Computed values

At the r²SCAN+rVV10 level, Zr(NEtMe)4 adsorbed on Ge(100)-(2×1), with one Cl on each dimer atom (coverage 0.39 per nm², intact) (remark: the gap nearly closes, so it's sensitive to the cell and method; at best metastable, as a reacted form is lower in r2SCAN+rVV10) shows a deformation energy of the surface of 0.04 eV, a deformation energy of the adsorbate of 0.10 eV, an interaction energy of the deformed adsorbate and surface of -0.86 eV and a nonlocal dispersion term of the adsorption energy of -0.55 eV. At the r²SCAN+rVV10 level, SiH3(NiPr2) on the pristine bixbyite In2O3 (111) surface (non-dissociative adsorption, θ = 0.56 nm⁻²) (remark: at best metastable, as a reacted form is lower in r2SCAN+rVV10) shows a deformation energy of the surface of 0.76 eV, a deformation energy of the adsorbate of 2.47 eV, an interaction energy of the deformed adsorbate and surface of -4.51 eV and a nonlocal dispersion term of the adsorption energy of -0.65 eV.